First-principles data

rhombohedral Hg2Zn3S2Te3 [R3m, #160], -0.5% biaxial strain parallel to (10-10) | PET-OMat-S (machine-learned potential) | lowest optical phonon at the zone centre (negative if imaginary) 16.28 cm⁻¹
tetragonal NaCuHgSnSe4 [I-4, #82] | r2SCAN | lowest optical phonon at the zone centre (negative if imaginary) 31.76 cm⁻¹
orthorhombic LaZnSi [Imma, #74] | MACE-MPA-0 (machine-learned potential) | lowest optical phonon at the zone centre (negative if imaginary) 80.26 cm⁻¹
trigonal MgYNi2P2 [P-3m1, #164] | SevenNet-l3i5 (machine-learned potential) | lowest optical phonon at the zone centre (negative if imaginary) 108.2 cm⁻¹
orthorhombic HfPd5 [Cmmm, #65] | PBEsol | lowest optical phonon at the zone centre (negative if imaginary) 115.3 cm⁻¹
TiGe [P63/mmc] | HISS | lowest optical phonon at the zone centre (negative if imaginary) 168.1 cm⁻¹
rhombohedral SrLa2TiO6 [R-3, #148] | r2SCAN | lowest optical phonon at the zone centre (negative if imaginary) 99.84 cm⁻¹ | mean lattice thermal conductivity at 300 K 2.125 W/(m K) | lattice thermal conductivity across the c axis at 300 K 2.145 W/(m K) | lattice thermal conductivity along the c axis at 300 K 2.086 W/(m K) | mean lattice thermal conductivity at 300 K with a single isotope of each element 2.126 W/(m K)
tetragonal SrPdGa3 [I4mm, #107] | HSE06 | lowest optical phonon at the zone centre (negative if imaginary) 78.36 cm⁻¹